Task: estimate the LDA result for a neutral Ge-on-S antisite (Ge_S) (site 1 of 2) in monoclinic La₄GeAsS₂ [P2/m] (32 atoms/cell).
Answer: N(E) within ~0.4 eV of E_F 0.282 states/eV per atom

Q: What does optB88-vdW give for a Cd-on-Mg substitution (Cd_Mg) (site 1 of 2) in tetragonal Au₄HfMg₃ [P4/mmm] (1 in every 12 substituted)?
A: The N(E) within ~0.4 eV of E_F is 0.469 states/eV per atom.

Q: What does GGA-PBEsol give for a Sb-on-Mo substitution (Sb_Mo) in hexagonal MoNbCN [P6̄m2] (1 in every 8 substituted)?
A: The N(E) within ~0.4 eV of E_F is 0.422 states/eV per atom.

Task: estimate the GGA-PBEsol result for rhombohedral Al₉Cu₄Pt₂ [R3].
Answer: N(E) within ~0.4 eV of E_F 0.234 states/eV per atom

Task: estimate the r²SCAN result for Ta4Rh3 [P6/mmm] (remark: doubtful: the average over energy may be far from the value at the Fermi level itself, and can even change the other way).
Answer: N(E) within ~0.4 eV of E_F 0.723 states/eV per atom

Q: What does HSE give for a neutral W-on-Nb antisite (W_Nb) (site 2 of 4) in triclinic W₃Nb₄ [P1] (35 atoms/cell)?
A: The N(E) within ~0.4 eV of E_F is 0.657 states/eV per atom.

Q: What does HSE give for an Ag-on-Pt substitution (Ag_Pt) in tetragonal SnCuPdPt [I4̄m2] (1 in every 8 substituted)?
A: The N(E) within ~0.4 eV of E_F is 0.310 states/eV per atom.

Task: estimate the r²SCAN result for anti-CdI2-type Ti₂O [P3̄m1].
Answer: N(E) within ~0.4 eV of E_F 0.353 states/eV per atom